{"formula": "germanium", "case": "defect pair of substitutional P and an interstitial H atom, at the measured lattice, charge 0", "xc": "DFT-r2SCAN", "net Bader charge of one germanium atom located 0.8 Å from the centre of the defect [e]": 0.28, "mean Bader charge on 3 Ge atoms at 2.6 Å from the defect centre [e]": 0.01, "mean Bader charge on 3 Ge atoms at 3.9 Å from the defect centre [e]": 0.17, "mean Bader charge on 3 Ge atoms at 4.1 Å from the defect centre [e]": 0.04, "net Bader charge of one germanium atom located 4.6 Å from the centre of the defect [e]": 0.00, "mean Bader charge on 3 Ge atoms at 4.7 Å from the defect centre [e]": 0.01}